DFT results

Compound	System	Functional	Remark	O 1s binding energy shift without final-state effects, relative to the O average in the defect-free film [eV]	Initial-state oxygen 1s core-electron binding energy minus that of the same atom without the defect [eV]
amorphous In-Zn oxide (In:Zn = 2:1)	O atom (bonded to 1 In and 2 Zn; 3.43 Å from the defect) at interstitial H (charge -1; as a hydroxyl; nearest metals Zn at 2.5 Å, Zn at 2.7 Å, In at 2.7 Å, In at 3.0 Å and In at 3.0 Å)	DFT (r2SCAN)	not checked against measurements; a learned potential made the glass; the structure isn't a minimum in HSE06; it may ionize in a larger cell; metals trap two of the electrons, and in HSE06 such forms are almost never as stable as charge +1; includes a lasting rearrangement of the glass; without the cell's charged background, about 0.2 eV higher per unit of positive charge; with the core hole its sign may differ	-0.05	0.10
amorphous indium gallium zinc oxide with an atomic ratio of In:Ga:Zn = 2:1:2	O atom (bonded to 2 In and 1 Ga; 3.30 Å from the defect) at an O vacancy (charge +2; the missing O was bonded to 2 In, 1 Ga and 1 Zn; nearest metals Ga at 2.1 Å, Zn at 2.4 Å, In at 2.4 Å, In at 2.7 Å and Ga at 3.0 Å)	DFT (r2SCAN)	not checked against measurements; a learned potential made the glass; includes a lasting rearrangement of the glass; without the cell's charged background, about 0.2 eV higher per unit of positive charge; with the core hole its sign may differ	0.23	-0.27
amorphous gallium-zinc oxide (1:5 Ga:Zn)	O atom (bonded to 1 Ga and 3 Zn; 3.43 Å from the defect) at interstitial H (charge -1; as a hydroxyl; nearest metals Zn at 2.4 Å, Ga at 2.4 Å, Zn at 2.5 Å, Zn at 2.7 Å and Zn at 2.7 Å)	DFT (r2SCAN)	not checked against measurements; a learned potential made the glass; metals trap two of the electrons, and in HSE06 such forms are almost never as stable as charge +1; includes a lasting rearrangement of the glass; without the cell's charged background, about 0.2 eV higher per unit of positive charge; with the core hole its sign may differ	0.64	0.00
amorphous indium gallium zinc oxide with an atomic ratio of In:Ga:Zn = 5:1:3	O atom (bonded to 3 In; 2.62 Å from the defect) at an O vacancy with one H 3.7 Å away (charge +1; as H on metal; the missing O was bonded to 3 In and 1 Zn; the metals nearest to the vacant site are Zn at 1.6 Å, In at 2.1 Å, In at 2.6 Å, Zn at 3.0 Å and In at 3.0 Å)	DFT (r2SCAN)	not checked against measurements; a learned potential made the glass; without the cell's charged background, about 0.2 eV higher per unit of positive charge; with the core hole its sign may differ	-0.55	-0.19